With r2SCAN + spin-orbit coupling, we obtain for C6H14N4 [C2/c] a spin-splitting energy ΔE (VB) of 0.00 meV, an α (VB spin splitting) of 0.00 eV Å, a spin splitting of the conduction band of 0.00 meV and a coefficient α of the linear-in-k spin splitting in the conduction band of 0.00 eV Å.